compound	case	method	remark	calculated change in the band gap on doping (between the host-like band edges) [eV]
Sn-doped cubic BN (F-43m) with 6.25% of the B sites substituted (5.3×10²¹ cm⁻³)	periodic charge-neutral doping, pristine r2SCAN lattice constants, SOC not included	HSE06 on r²SCAN geometries	this method missed its lab check	-0.471
F-43m 3C-SiC with 1.56% Pb occupancy of the C site (7.6×10²⁰ cm⁻³)	periodic charge-neutral doping, pristine r2SCAN lattice constants, SOC not included	LAK on r²SCAN geometries	the same calculation in HSE06 missed its lab check; other states lie between the host-like edges	0.075
Sb-doped AlN (P63mc, 2.78% of N sites substituted, 1.3×10²¹ cm⁻³)	periodic charge-neutral doping, pristine r2SCAN lattice constants, SOC not included	LAK on r²SCAN geometries	the same calculation in HSE06 missed its lab check; other states lie between the host-like edges	0.033
O-site-doped In₂O₃ (Ia-3) with [I]/([I] + [O]) = 2.08% (9.5×10²⁰ cm⁻³)	periodic charge-neutral doping, pristine r2SCAN lattice constants, SOC not included	HSE06 on r²SCAN geometries	this method missed its lab check	-0.030
ZnTe (F-43m) with N on 6.25% of the Te sites (1.1×10²¹ cm⁻³)	periodic array of neutral dopants, at the undoped r2SCAN+rVV10 lattice, no spin-orbit coupling	r2SCAN	the same calculation in HSE06 missed its lab check	-0.562
anatase TiO2 (I41/amd) with Zr on 3.12% of the Ti sites (9.1×10²⁰ cm⁻³)	periodic array of neutral dopants, at the undoped r2SCAN lattice, no spin-orbit coupling	LAK on r²SCAN geometries	the same calculation in HSE06 missed its lab check	0.031
2H-WS₂:F (P63/mmc, [F] = 3.7×10²⁰ cm⁻³, 1% of S sites)	bulk layered crystal, periodic neutral dopants, undoped r2SCAN+rVV10 lattice, site symmetry m, no SOC	TASK on r²SCAN+rVV10 geometries	not checked against measurements; another form is close in energy, and other methods may prefer it; other states lie between the host-like edges	-0.016
4H-SiC (P63mc) doped with vanadium to 3.0×10²¹ cm⁻³ (6.25% of the silicon sites)	periodic array of neutral dopants, site beside 4 C (quasi-cubic), at the undoped r2SCAN lattice, no spin-orbit coupling	r2SCAN	not checked against measurements	0.099
MgZnO2 (Pmc21) with Zr on 6.25% of the Mg sites (1.3×10²¹ cm⁻³)	ordered alloy, periodic array of neutral dopants, at the undoped r2SCAN lattice, no spin-orbit coupling	r2SCAN	the same calculation in HSE06 missed its lab check	-0.049
Mg-doped AlSb (F-43m, 6.25% of Al sites substituted, 1.1×10²¹ cm⁻³)	non-SOC calculation, ordered array of charge-neutral dopants, undoped r2SCAN+rVV10 cell parameters	TASK on r²SCAN geometries	the same calculation in HSE06 missed its lab check	-0.016
Al-site-doped AlSb (F-43m) with 5.4×10²⁰ Mg atoms per cm³ (3.12% of that sublattice)	non-SOC calculation, ordered array of charge-neutral dopants, undoped r2SCAN+rVV10 cell parameters	r2SCAN	the same calculation in HSE06 missed its lab check	-0.021
Se-doped cubic BN (F-43m) with 1.56% of the N sites substituted (1.3×10²¹ cm⁻³)	periodic charge-neutral doping, pristine r2SCAN lattice constants, SOC not included	TASK on r²SCAN geometries	the same calculation in HSE06 missed its lab check	-0.243
GaAlAs2 (P-4m2) with Be on 12.5% of the Ga sites (1.4×10²¹ cm⁻³)	ordered alloy, periodic array of neutral dopants, at the undoped r2SCAN lattice, no spin-orbit coupling	LAK on r²SCAN geometries	the same calculation in HSE06 missed its lab check	0.057
Ta-doped cubic SrTiO₃ (Pm-3m) with 6.25% of the Ti sites substituted (1.0×10²¹ cm⁻³)	periodic charge-neutral doping, pristine r2SCAN lattice constants, SOC not included	TASK on r²SCAN geometries	the same calculation in HSE06 missed its lab check; forms that distort the whole host were lower	0.147
2H-MoTe₂:Se (P63/mmc, [Se] = 2.6×10²⁰ cm⁻³, 1% of Te sites)	layered bulk, neutral dopants in a periodic supercell, undoped r2SCAN+rVV10 lattice parameters, without SOC	TASK on r²SCAN+rVV10 geometries	the same calculation in HSE06 missed its lab check	0.002
F-43m 3C-SiC with 1.56% Pb occupancy of the Si site (7.6×10²⁰ cm⁻³)	periodic charge-neutral doping, pristine r2SCAN lattice constants, SOC not included	HSE06 on r²SCAN geometries	this method missed its lab check	-0.016
rutile GeO2 (P42/mnm) with W on 2.08% of the Ge sites (7.5×10²⁰ cm⁻³)	periodic array of neutral dopants, at the undoped r2SCAN lattice, site symmetry mmm, no spin-orbit coupling	TASK on r²SCAN geometries	the same calculation in HSE06 missed its lab check; another form is close in energy, and other methods may prefer it; other states lie between the host-like edges	0.099
GaAlAs2 (P-4m2) with Mg on 12.5% of the Al sites (1.4×10²¹ cm⁻³)	ordered alloy, periodic array of neutral dopants, at the undoped r2SCAN lattice, no spin-orbit coupling	HSE06 on r²SCAN geometries	this method missed its lab check	-0.058
γ-InSe (R3m) with As on 3.12% of the Se sites (5.3×10²⁰ cm⁻³)	bulk layered crystal, periodic array of neutral dopants, site beside 3 In (in its layer's lower half, along z), at the undoped r2SCAN+rVV10 lattice, site symmetry 3m, no spin-orbit coupling	HSE06 on r²SCAN+rVV10 geometries	this method missed its lab check; another form is close in energy, and other methods may prefer it	-0.149
crystalline germanium (Fd-3m) with 3.4×10²⁰ cm⁻³ of selenium impurities occupying 0.781% of the lattice sites	neutral dopants in a periodic supercell, undoped r2SCAN lattice parameters, without SOC, CBM taken at L	TASK on r²SCAN geometries	not checked against measurements; the band edge that is followed isn't the host's outermost in this method; its carriers are neither clearly free nor bound	-0.031
GaAlAs2 (P-4m2) with Mg on 12.5% of the Ga sites (1.4×10²¹ cm⁻³)	ordered alloy, periodic array of neutral dopants, at the undoped r2SCAN lattice, no spin-orbit coupling	r2SCAN	the same calculation in HSE06 missed its lab check	0.141
Se-doped InN (P63mc, 6.25% of N sites substituted, 2.0×10²¹ cm⁻³)	periodic charge-neutral doping, pristine r2SCAN lattice constants, SOC not included	TASK on r²SCAN geometries	the same calculation in HSE06 missed its lab check	-0.053
2H-MoTe2 (P63/mmc) with F on 1% of the Te sites (2.6×10²⁰ cm⁻³)	bulk layered crystal, periodic array of neutral dopants, at the undoped r2SCAN+rVV10 lattice, site symmetry m, no spin-orbit coupling	r²SCAN on r²SCAN+rVV10 geometries	not checked against measurements; another form is close in energy, and other methods may prefer it; other states lie between the host-like edges	0.004
InGaZnO₄:Sr (R3m) at a doping concentration of 7.7×10²⁰ cm⁻³ (6.25% of Zn replaced)	layered Ga/Zn ordering, periodically repeated neutral impurities of Cs symmetry, r2SCAN lattice of the pure host crystal, spin-orbit coupling not included	LAK on r²SCAN geometries	the same calculation in HSE06 missed its lab check	0.085
AlN (P63mc) with In on 2.78% of the Al sites (1.3×10²¹ cm⁻³)	periodic array of neutral dopants, at the undoped r2SCAN lattice, no spin-orbit coupling	HSE06 on r²SCAN geometries	this method missed its lab check	-0.203